First-principles data

| formula | space group | system | theory | cell volume per atom [A^3/atom] |
|---|---|---|---|---|
| Ag2BeGeTe3Se | P1 | - | LDA | 25 |
| Ni3Ir3Ge2Si | P-62m | - | MACE-MPA-0 (machine-learned potential) | 13 |
| YHfB4 | Pmmm | - | WC | 11 |
| MgSrSb | I4/mmm | pressurized to 4 GPa | HSE | 27 |
| SnGaZn2Zr2 | P-6m2 | - | HSEsol | 18 |
| Rb2SeBr4 | I4/mmm | (110) plane strained biaxially by +1% | GGA-PBEsol | 38 |
| Cd2SnTe3 | Ama2 | - | r²SCAN | 29 |
| GaRu2Sc | Fm-3m | - | BEEF-vdW | 15 |
| Na4SeS | P4/mmm | 1/1 superlattice | LDA | 23 |
| Al2InN3 | I-4m2 | pressurized to 5 GPa | GGA-PBEsol | 12 |
| Al2B3N5 | I-4m2 | - | r²SCAN | 8 |
| Sn3Cd2O8 | C2/m | pressurized to 1.5 GPa | r2SCAN0 | 13 |